formula	symmetry	case	functional	remark	lowest eigenvalue of the elastic dipole tensor in charge state 0 (positive for lattice expansion) [eV]	intermediate eigenvalue of the elastic dipole tensor in charge state 0 (positive for lattice expansion) [eV]	largest eigenvalue of the defect force-dipole tensor at charge 0 (positive when the defect expands the lattice) [eV]
wurtzite GaN	P63mc	B on Ga's site next to interstitial Be, in its lowest form at each charge	DD-r2SCAN	not checked against measurements	-6.1	-6.0	25.8